DFT results

When ordered BaS0.5Te0.5 (P4/mmm) is calculated with HSE06, the computed minimum direct energy gap is 2.532 eV.